Crystal	Case	Method	Remark	Result
the aqueous cleavage of the Si-N bond of Si(OH)2-NH in the ring Si(OH)2NH(SiH2NH)3 (a cluster model of silicon nitride) by HF2⁻	3 further explicit waters, etchant at 1 mol/L, an alternative to the lowest path found, associative path	ωB97M-V/C-PCM//B3LYP-D4	this method missed its lab check; ωB97M-V's Si-N barriers are far below those from measured etch rates	Gibbs energy barrier at 25 °C (largest rise from the reactants or any minimum reached first) 68.0 kJ/mol
aqueous Ge(OH)₃-OGe(OH)₃ + H₂SO₄ reaction (Ge–O cleavage, GeO₂ cluster model)	extra explicit H2O: 3, etchant: 1 mol/L, preassociated, mechanism: associative, path: alternative to lowest found	ωB97M-V/C-PCM//B3LYP-D4	this method missed its lab check	Gibbs energy barrier at 25 °C (largest rise from the reactants or any minimum reached first) 30.7 kJ/mol
aqueous cleavage of the Si-Si bond of Si(OH)-Si under the dimer of a nine-atom cage cut from Si(100) and capped with H (a cluster model of silicon) by F⁻	3 extra explicit H2O, [etchant] = 1 M, associative pathway	LC-ωPBE-D3(BJ)/SMD//B3LYP-D4	this method missed its lab check	Gibbs energy barrier at 25 °C (largest rise from the reactants or any minimum reached first) 75.2 kJ/mol; log10 of the Eyring rate per bond in s⁻¹ (25 °C, 1 mol/L of etchant) -0.4
the aqueous cleavage of the In-Sb bond of InCl2(H2O)-SbH2 (a cluster model of InSb) by water	3 further explicit waters, in pure water, hydrolysis	ωB97M-V/C-PCM//B3LYP-D4	this method missed its lab check; the metal has fewer neighbors than in many solids, so may react far more easily than its film; the metal may hold too few waters; ωB97M-V's barriers on metals are below measured ones	Gibbs energy barrier at 25 °C (largest rise from the reactants or any minimum reached first) 134.5 kJ/mol; log10 of the Eyring rate per bond in s⁻¹ (25 °C, in pure water) -10.8
Y(OH)₂(H₂O)–OY(OH)₂(H₂O) + H2O (aqueous Y–O cleavage, Y₂O₃ cluster model)	hydrolysis in pure water, 3 additional explicit water molecules	ωB97M-V/C-PCM//B3LYP-D4	this method missed its lab check; rough, as its top isn't a saddle; the metal has fewer neighbors than in many solids, so may react far more easily than its film; the metal may hold too few waters; ωB97M-V's barriers on metals are below measured ones; forms with a further bridge, which can be much lower, were left out	Gibbs energy barrier at 25 °C (largest rise from the reactants or any minimum reached first) 44.2 kJ/mol; log10 of the Eyring rate per bond in s⁻¹ (25 °C, in pure water) 5.0
the aqueous cleavage of the B-O bond of B(OH)2-OSi(OH)3 (a cluster model of borosilicate glass) by acid hydrolysis with H3O⁺	3 further explicit waters, etchant at 1 mol/L, associative path	ωB97M-V/C-PCM//B3LYP-D4	this method missed its lab check; probably too high, as the hydronium must stay beside the bond	Gibbs energy barrier at 25 °C (largest rise from the reactants or any minimum reached first) 77.6 kJ/mol; log10 of the Eyring rate per bond in s⁻¹ (25 °C, 1 mol/L of etchant) -0.8
aqueous Ga(OH)₂(H₂O)-AsH₂ + HCl reaction (Ga–As cleavage, GaAs cluster model)	explicit solvation by 3 extra waters, 1 molar etchant in preassociated form, direct channel, not via an adduct	r2SCAN-D4/SMD//B3LYP-D4	this method missed its lab check; a lower path may exist; the metal has fewer neighbors than in many solids, so may react far more easily than its film; the metal may hold too few waters; ωB97M-V's barriers on metals are below measured ones	Gibbs energy barrier at 25 °C (largest rise from the reactants or any minimum reached first, even off the path) 76.6 kJ/mol; log10 of the Eyring rate per bond in s⁻¹ (25 °C, 1 mol/L of preassociated etchant) -0.6
aqueous cleavage of the Si-O bond of Si(OH)-O at a corner of the cube Si8O12, whose other corners bear H (a cluster model of SiO2) by HF with H3O⁺	with 3 extra water molecules treated explicitly, 1 mol L⁻¹ preassembled etchant, via an associative pathway	ωB97M-V/C-PCM//B3LYP-D4	this method missed its lab check	Gibbs energy barrier at 25 °C (largest rise from the reactants or any minimum reached first) 95.1 kJ/mol; log10 of the Eyring rate per bond in s⁻¹ (25 °C, 1 mol/L of preassociated etchant) -3.9
Si–O bond-breaking reaction of Si(OH)₃-OSiH₃ (SiO₂ cluster model) in water with NH₂OH as the O-nucleophile	explicit solvation by 3 further H2O, 1 mol dm⁻³ etchant, associative mechanism as an alternative to the lowest route found	PBE0-D3(BJ)/SMD//B3LYP-D4	this method missed its lab check	Gibbs energy barrier at 25 °C (largest rise from the reactants or any minimum reached first) 84.7 kJ/mol
Si-C bond breaking by aqueous F⁻ etchant on SiC or SiCO (both represented by the Si(CH₂SiH₃)F₂-CH₂SiH₃ cluster)	3 extra explicit H2O, [etchant] = 1 M, associative pathway	LC-ωPBE-D3(BJ)/SMD//B3LYP-D4	this method missed its lab check; B3LYP-D4 and ωB97M-V disagree, so the saddle may be misplaced	Gibbs energy barrier at 25 °C (largest rise from the reactants or any minimum reached first) 174.8 kJ/mol; log10 of the Eyring rate per bond in s⁻¹ (25 °C, 1 mol/L of etchant) -17.8
aqueous acid attack by H₃O⁺ on cluster-modeled GaP (GaCl₂(H₂O)-PH₂) with hydrolytic Ga-P bond rupture	3 more waters included explicitly, 1 mol dm⁻³ etchant, proceeds by hydrolysis	ωB97M-V/C-PCM//B3LYP-D4	this method missed its lab check; the metal has fewer neighbors than in many solids, so may react far more easily than its film; the metal may hold too few waters; ωB97M-V's barriers on metals are below measured ones	Gibbs energy barrier at 25 °C (largest rise from the reactants or any minimum reached first) 57.4 kJ/mol; log10 of the Eyring rate per bond in s⁻¹ (25 °C, 1 mol/L of etchant) 2.7
H₃PO₄-assisted Si-N hydrolysis step in aqueous etching of SiCN (modeled by the Si(OH)₃-NHCH₃ cluster)	3 extra explicit H2O, [etchant] = 1 M, associative pathway	ωB97M-V/C-PCM//B3LYP-D4	this method missed its lab check; ωB97M-V's Si-N barriers are far below those from measured etch rates	Gibbs energy barrier at 25 °C (largest rise from the reactants or any minimum reached first, even off the path) 41.8 kJ/mol; log10 of the Eyring rate per bond in s⁻¹ (25 °C, 1 mol/L of etchant) 5.5